First-principles data

Within DFT-LDA, monoclinic indium niobate (001) (10.3-Å-thick slab) is found to have an electron affinity of 4.4 eV. Within DFT (PBE), monoclinic hafnium oxide (001) (P21/c) (7.9-Å-thick slab) is found to have an electron affinity of 2.9 eV. Experiment gives HfO2 (phase not stated) an electron affinity of 2.5 eV. Within HSEsol, w-boron nitride (10-10) (P63mc) (6.6-Å-thick slab) is found to have an electron affinity of 1.0 eV. In the lab, BN (cubic, F-43m) shows an electron affinity of -0.3 eV. Within HSE03, the (010) surface of GeSiN2O (Cm) (6.0 Å film) is found to have an electron affinity of 4.5 eV. Within DFT (PBE), chalcopyrite copper indium diselenide (110) (6.1-Å-thick slab) is found to have an electron affinity of 4.2 eV. Measurements on CuInSe2 (chalcopyrite, I-42d) find an electron affinity of 4.58 eV (300 K). The (110) surface of BeZnO2 (I-42d) (9.0 Å film) was studied in DFT-LDA, where its electron affinity equals 4.0 eV. ilmenite lithium niobate (0001) (9.5-Å-thick slab) was studied in DFT (PBEsol), where its electron affinity equals 2.7 eV. Measurements on LiNbO3 (R3c) find an electron affinity of 1.5 eV. The (010) surface of Ge2SeTe (Cm) (10.1 Å film) was studied in DFT (r2SCAN), where its electron affinity equals 4.1 eV. silicon diselenide (110) (I-42d) (8.5-Å-thick slab) was studied in WC, where its electron affinity equals 4.2 eV. Within DFT (PBE), ordered AlP0.5As0.5 (010) (Cm) (7.9-Å-thick slab) is found to have an electron affinity of 4.3 eV. Within DFT (PBEsol), ordered Hf0.5Zr0.5O2 (100) (Pmmn) (5.4-Å-thick slab) is found to have an electron affinity of 2.2 eV. Within DFT (r2SCAN), GaIn2P3 (010) (Imm2) (12.1-Å-thick slab) is found to have an electron affinity of 3.8 eV. Within HSE06@PBE, α-lithium aluminate (11-20) (R-3m) (5.6-Å-thick slab) is found to have an electron affinity of 2.1 eV. Within AM05, titanium dioxide (001) (Pnma) (9.0-Å-thick slab) is found to have an electron affinity of 3.8 eV. In experiments on TiO2 (rutile, P42/mnm), the electron affinity is 4 eV (single crystal, derived from Au barrier height, assuming effective mass 9 m0, Au Schottky barrier). Within DFT-LDA, a sheet of SbOBr is found to have an electron affinity of 5.3 eV. Within DFT-LDA, a 2D slab of lead sulfide is found to have an electron affinity of 3.2 eV.